DFT results

With PBE0-D3(BJ), we obtain for the gas-phase reaction Ta(tBu)Cl4 → TaCl4 + tBu a Ta-C distance to the leaving ligand in the reactant of 2.146 Å, a total Wiberg-Mayer bond order to the leaving ligand of 0.87, a relaxed force constant of the bond that breaks of 165 N/m, a Bader charge on the leaving ligand in the reactant of -0.28 e and an electronic dissociation energy to unrelaxed fragments of 319 kJ/mol. Calculations on the reaction Mo(CH2CHCH2)Cp(CO)2(g) + 4 HCHO(g) → Mo(s) + 4 C2H2(g) + 6 CO(g) + 5 H2(g) with optB88-vdW//rev-vdW-DF2 (remark: this method missed its lab check, putting depositions too far uphill) yield an electronic reaction energy of 12.24 eV, a reaction free energy with each gas at 1 bar (200 °C) of 4.03 eV, a reaction free energy with each gas at 1 bar (300 °C) of 2.60 eV and a reaction free energy with each gas at 1 bar (400 °C) of 1.17 eV. With DFT (r2SCAN), we obtain for an O atom (bonded to 1 In, 2 Ga and 1 Zn; 2.84 Å from the defect) at interstitial H (charge +1; as a hydroxyl; nearest metals Zn at 2.4 Å, In at 2.4 Å, Zn at 2.6 Å, Ga at 2.7 Å and Zn at 2.9 Å) in amorphous 2:2:1 indium-gallium-zinc oxide (remark: not checked against measurements; a learned potential made the glass; without the cell's charged background, about 0.2 eV higher per unit of positive charge; with the core hole its sign may differ) an initial-state O 1s binding-energy shift (relative to its element's mean in the defect-free film) of -0.43 eV and an initial-state O 1s binding-energy shift (relative to the same atom without the defect) of -0.03 eV. Calculations on the [1-100](22-45) symmetric tilt GB (tilt axis, then GB plane) in hcp Ru with PBEsol + Landauer transport (remark: the same calculation in r2SCAN missed its lab check) yield a specific resistance of 0.602 fΩ m², a mean electron reflection probability of 50.7 % and a Landauer conductance per area of 0.8430 ×10¹⁵ S/m². Calculations on an O atom (bonded to 1 In, 1 Ga and 2 Zn at 1.90 to 2.17 Å) (the higher in coupling of 2 such) in InGaZnO4 with an amorphous structure (defect-free quenched configuration #5) with LAK on r²SCAN geometries (remark: such values missed their lab check; a learned potential made the glass) yield a quadrupole coupling C_Q of ¹⁷O of -2.72 MHz. Calculations on the gas-phase dissociative ionization e⁻ + SiH2(NEt2)2 → SiH(NEt2)2 + H⁺ + 2 e⁻ with PBE0-D3(BJ)//ωB97X-D3(BJ) (remark: not checked against measurements) yield a thermochemical threshold energy at 0 K of 17.36 eV. With B2GP-PLYP-D3(BJ)//ωB97X-D3(BJ), we obtain for the gas-phase dissociative electron attachment e⁻ + SiHMe2Cl → SiMe2Cl + H⁻ (remark: not checked against measurements) a thermochemical threshold energy at 0 K of 3.37 eV. Calculations on hcp Mg [P63/mmc] with DFT (PBEsol) yield a lattice constant a of 3.175 Å and a lattice constant c of 5.157 Å. When it is measured, a = 3.209, c = 5.21 Å (298 K). Calculations on the etch step ClF3(g) → ClF (on 1 Pt) + 2 F (each on 1 Pt) (ClF3 breaking its Cl-F bond) on uncovered Pt(111) surface (periodic surface cell, 1.07 nm² in area) with r²SCAN+rVV10 (remark: its electronic state is in doubt) yield a zero-point correction to the reaction energy (from the separated reactants to the product) of -0.01 eV. With hybrid DFT (HSE06), we obtain for hexagonal wurtzite ZnO with 6.25% oxygen deficiency in the form of uncompensated vacancies (supercell of Zn48O45, σ_ij = 0 for all components) (remark: not checked against measurements) a lattice constant a of 3.224 Å and a lattice constant c of 5.176 Å. Calculations on the reaction O-H* + ZnMe2 → O-ZnMe* + CH4 (first ligand exchange) on hydroxylated bixbyite In2O3(111), with 3.4 bridging OH per nm² (1.78 nm² cell) with HSE06-D3(BJ)//r²SCAN+rVV10 (remark: r2SCAN+rVV10 missed its lab check on barriers) yield an activation barrier (from an intermediate) of 0.97 eV, a transition-state energy (relative to the separated reactants) of -0.27 eV, a reverse barrier (from the adsorbed products) of 0.85 eV and an overall barrier (largest rise from any state to a later one, desorption included) of 0.97 eV. Calculations on bond scission in a free NbF4(NCO) molecule to form NbF4 and NCO with r²SCAN-D4//ωB97X-D3(BJ) (remark: not checked against measurements) yield a bond dissociation energy at 0 K of 3.98 eV. With hybrid DFT (HSE06), we obtain for the vacancy-silicon pair (VAl–SiAl) in sapphire (Al2O3) (charge 0, spin 1, about C1 symmetry, nucleus: Al with 6 O at 1.84 to 1.99 Å, 1.87 Å from the atom with the most spin, mean of 2 alike) a quadrupole coupling eQVzz/h of ²⁷Al of -1.86 MHz, a field-gradient asymmetry η of 0.36, a net spin on the atom (in its Voronoi cell) of -0.004 electrons, a net s spin on the atom (in its PAW sphere) of -0.002 electrons and a net p spin on the atom (in its PAW sphere) of -0.004 electrons. With rev-vdW-DF2, we obtain for CHCHCHCHC adsorbed on Si-terminated tetragonal MoSi2(112) (remark: the surface itself rearranges) a shortest bond from adsorbate C to surface Si of 1.87 Å, a shortest bond from adsorbate C to surface Mo of 2.29 Å, a longest C-C bond length within the adsorbate of 1.55 Å and a longest C-H bond length within the adsorbate of 1.11 Å. Calculations on the gas-phase reaction NiMe2(cod) → NiMe(cod) + Me (cod: 1,5-cyclooctadiene) with PBE0-D3(BJ) yield a bond dissociation enthalpy at 298 K of 166.9 kJ/mol and a reaction entropy at 298 K and 1 bar of 187 J/(mol K). Calculations on Y–O bond cleavage by HCl in the yttrium silicate cluster model Y(OH)2(H2O)-OSi(OH)3 in aqueous solution (3 additional explicit water molecules, 1 M preassociated etchant, incoming ligand binds to the metal first) with ωB97M-V/SMD//B3LYP-D4 (remark: this method missed its lab check; includes the metal's uptake of water; the metal may hold too few waters; forms with a further bridge, which can be much lower, were left out) yield a Gibbs energy of the reactant complex relative to the separated reactants (25 °C) of -112.4 kJ/mol, a Gibbs energy of the first transition state relative to the separated reactants (Y-Cl forms, 25 °C) of -100.5 kJ/mol, a Gibbs energy of the intermediate relative to the separated reactants (with the bond whole and a new group other than water on the metal, 25 °C) of -111.7 kJ/mol, a Gibbs energy of the second transition state relative to the separated reactants (Y-O breaks, 25 °C) of -73.1 kJ/mol and a Gibbs energy of the product complex relative to the separated reactants (25 °C) of -80.5 kJ/mol.